Simulation summary

r²SCAN+rVV10 run on RbGdMnSe₃ (space group Cmcm, no. 63) finished: magnitude of C_Q(Gd) = 217 MHz, max. NQR freq. (Gd) = 112 MHz, EFG V_zz (Mn) = -3.29 ×10²¹ V/m², Mn-site field-gradient asymmetry parameter = 0.12, magnitude of C_Q(Mn) = 26.2 MHz, max. NQR freq. (Mn) = 7.85 MHz
DFT-HSE06 run on CsLiAc₂S₄ (space group Cmcm, no. 63) finished: computed band-gap energy = 3.06 eV
r²SCAN+U run on CaCrB₃O₇ (space group Cmme, no. 67) finished: band gap pressure coefficient = 19.9 meV/GPa, computed dE_g/d ln V = -3.82 eV, computed volume deformation potential of the minimum direct band gap = -4.10 eV, slope of ln(magnetic moment) vs. ln(volume) = 0.12, bulk modulus under hydrostatic loading = 192 GPa
r²SCAN+U run on RbLa₂CoO₅ (space group P4/mbm, no. 127) finished: enthalpy of formation = -2.69 eV atom⁻¹
DFT-r2SCAN run on AlSn₄ (space group P2/c, no. 13) finished: 450 nm reflectance = 80 %, 550 nm reflectance = 80 %, 633 nm reflectance = 81 %, 650 nm reflectance = 82 %
DFT-r2SCAN run on K₃Lu(PO₄)₂ (space group P2₁/m, no. 11) finished: bulk elastic modulus = 61 GPa
DFT-r2SCAN run on CuPtSe₃ (space group C2/m, no. 12) finished: mean imaginary part of the interband dielectric function from 800 to 2500 nm = 15
DFT-r2SCAN run on ordered Cs₀.₄Na₀.₆H (space group C2/m, no. 12) finished: cesium 5p occupation number per atom = 6.0, occupied Cs 5p band centre relative to the VBM = -8.01 eV, hydrogen 1s occupation number per atom = 1.6, occupied H 1s band centre relative to the VBM = -0.63 eV
DFT-r2SCAN run on LaCe₂Pd₂Cu₂Si₄ (space group Immm, no. 71) finished: ρλ along the worst axis = 23.2 ×10⁻¹⁶ Ω m²
DFT-r2SCAN run on K₃VO₃Se (space group R3c, no. 161) finished: CBM effective mass = 12.00 m0
DFT-r2SCAN run on BaPd₄In₂Sn (space group R3̄m, no. 166) finished: C_abs/V of a small sphere in water (400–700 nm) = 30 μm²/μm³, C_abs/V of a small sphere in water (700–1350 nm) = 4.8 μm²/μm³
r²SCAN+rVV10 run on C₄H₂Cl₂N₂S (space group P2₁/c, no. 14) finished: energy offset between the first and second valence bands = 0.00 eV